Simulation summary

ZnSiS3, 2D slab | HSE06 hybrid DFT (remark: doubtful: this k-mesh is coarse for a metal) | workfunction: 5.29 eV
Ba2LaNbO6 (C2/m, monoclinic), biaxially strained by -1% in the (001) plane | DFT (PBEsol) | electron effective mass m*: 0.79 m0
Ti3C2Ge (P63/mmc, hexagonal), biaxially strained by +1.6% in the (0001) plane | DFT-LDA (remark: doubtful: the average over energy may be far from the value at the Fermi level itself, and can even change the other way) | density of states within about 0.4 eV of the Fermi energy: 0.317 states/eV per atom
ZrCl4 (P2/c, monoclinic), +3.6% shear deformation between [001] and [010] | PET-MAD-S 1.6+D3(BJ) (machine-learned potential) | strain energy E_s: 1.184 meV per atom | τ: 0.383 GPa